Computed values

## wurtzite AlN with Sr on 25% of the cation sites and Sn on 25% of the cation sites, stress-free, one quasi-random Al24Sr12Sn12N48 cell, uniform polarization reversal through the layered hexagonal structure
r²SCAN+rVV10 results
remark: this method missed its lab check; real films switch at far lower fields
E_c,int from the path's maximum slope, forward direction: 38.0 MV/cm
intrinsic coercive field from the maximum slope of the switching path, backward: 32.4 MV/cm

## polar orthorhombic (Pca2_1) Hf₀.₅Zr₀.₅O₂, Al on 6.25% of cation sites, Ti on 3.12% of cation sites, compensating O vacancies on 1.56% of O sites, zero external stress, single Zr₁₅Hf₁₄Al₂TiO₆₃ SQS cell, concerted ferroelectric switching by O migration across the cation layers via Pbcm
DFT (PBEsol) results
remark: the same calculation in r2SCAN+rVV10 missed its lab check; real films switch at far lower fields
E_c,int from the path's maximum slope, forward direction: 16.5 MV/cm
intrinsic coercive field from the maximum slope of the switching path, backward: 14.9 MV/cm

## polar orthorhombic (Pca21) HfO2 with Sc on 12.5% of the cation sites and W on 6.25% of the cation sites, stress-free, one quasi-random Hf26Sc4W2O64 cell, uniform polarization reversal with oxygen crossing the cation planes, through Pbcm
DFT (PBEsol) results
remark: the same calculation in r2SCAN+rVV10 missed its lab check; real films switch at far lower fields
E_c,int from the path's maximum slope, forward direction: 19.9 MV/cm
intrinsic coercive field from the maximum slope of the switching path, backward: 21.0 MV/cm

## Nd-substituted polar orthorhombic HfO₂ with Nd on 6.25% of cation sites and 1.56% of the O sites vacant to compensate it, uniform switching with polar-spacer interchange, (001) film, ε_biax = -2%, one quasirandom Hf₃₀Nd₂O₆₃ cell
r²SCAN+rVV10 results
remark: this method missed its lab check; real films switch at far lower fields
E_c,int from the path's maximum slope, forward direction: 15.6 MV/cm
intrinsic coercive field from the maximum slope of the switching path, backward: 7.8 MV/cm

## Y-substituted polar orthorhombic HfO₂ with Y on 6.25% of cation sites and 1.56% of the O sites vacant to compensate it, (111) thin film, in-plane biaxial strain -3%, one Hf₃₀Y₂O₆₃ quasirandom supercell, homogeneous ferroelectric switching with the path passing through the tetragonal polymorph
DFT (PBEsol) results
remark: the same calculation in r2SCAN+rVV10 missed its lab check; real films switch at far lower fields
E_c,int from the path's maximum slope, forward direction: 5.9 MV/cm
intrinsic coercive field from the maximum slope of the switching path, backward: 7.7 MV/cm

## wurtzite Al₀.₆₇Sc₀.₃₃N co-doped with Mg (4.17% of cation sites) and Hf (4.17% of cation sites), stress-free, single Al₂₈Sc₁₆Hf₂Mg₂N₄₈ special quasirandom structure, collective polarization reversal through the hexagonal-BN-like intermediate
DFT (r2SCAN) results
remark: the same calculation in r2SCAN+rVV10 missed its lab check; probably an upper bound; real films switch at far lower fields
E_c,int from the path's maximum slope, forward direction: 10.1 MV/cm
intrinsic coercive field from the maximum slope of the switching path, backward: 9.0 MV/cm

## Y- and H-doped o-Hf₀.₅Zr₀.₅O₂ (Pca2₁), Y on 3.12% of cation sites and H on 1.56% of anion sites, zero stress, single Zr₁₆Hf₁₅YO₆₃H SQS cell, homogeneous polarization switching with polar and spacer layers interchanged
DFT (r2SCAN) results
remark: the same calculation in r2SCAN+rVV10 missed its lab check; another path to the same state is lower; real films switch at far lower fields
E_c,int from the path's maximum slope, forward direction: 14.2 MV/cm
intrinsic coercive field from the maximum slope of the switching path, backward: 12.4 MV/cm

## ZrO₂ in the polar orthorhombic Pca2_1 phase, (101) film, +2% biaxial strain, homogeneous switching via Pbcm with O crossing the cation planes
DFT (LDA) results
remark: the same calculation in r2SCAN+rVV10 missed its lab check; real films switch at far lower fields
E_c,int from the path's maximum slope, forward direction: 16.9 MV/cm
intrinsic coercive field from the maximum slope of the switching path, backward: 16.9 MV/cm

## polar orthorhombic (Pca21) HfO2 with La on 3.12% of the cation sites and V on 3.12% of the cation sites, stress-free, one quasi-random Hf30LaVO64 cell, uniform polarization reversal through the tetragonal structure
r²SCAN+rVV10 results
remark: this method missed its lab check; the tetragonal structure is distorted; real films switch at far lower fields
E_c,int from the path's maximum slope, forward direction: 17.8 MV/cm
intrinsic coercive field from the maximum slope of the switching path, backward: 14.1 MV/cm

## Ca- and Nb-codoped o-HfO₂ (Pca2₁), Ca at 6.25% and Nb at 12.5% of the cation sublattice, fully relaxed, one Hf₂₆Nb₄Ca₂O₆₄ SQS, uniform switching through the tetragonal P4_2/nmc structure
DFT (LDA) results
remark: the same calculation in r2SCAN+rVV10 missed its lab check; the tetragonal structure is distorted; real films switch at far lower fields
E_c,int from the path's maximum slope, forward direction: 15.3 MV/cm
intrinsic coercive field from the maximum slope of the switching path, backward: 16.4 MV/cm

## Ag-substituted polar orthorhombic HfO₂ with Ag on 6.25% of cation sites and 4.69% of the O sites vacant to compensate it, zero external stress, single Hf₃₀Ag₂O₆₁ SQS cell, concerted ferroelectric switching by O migration across the cation layers via Pbcm
DFT (PBEsol) results
remark: the same calculation in r2SCAN+rVV10 missed its lab check; real films switch at far lower fields
E_c,int from the path's maximum slope, forward direction: 24.9 MV/cm
intrinsic coercive field from the maximum slope of the switching path, backward: 17.0 MV/cm

## La- and W-codoped o-ZrO₂ (Pca2₁), La at 6.25% and W at 3.12% of the cation sublattice, zero stress, single Zr₂₉La₂WO₆₄ SQS cell, homogeneous polarization switching with polar and spacer layers interchanged
DFT (r2SCAN) results
remark: the same calculation in r2SCAN+rVV10 missed its lab check; real films switch at far lower fields
E_c,int from the path's maximum slope, forward direction: 6.1 MV/cm
intrinsic coercive field from the maximum slope of the switching path, backward: 6.8 MV/cm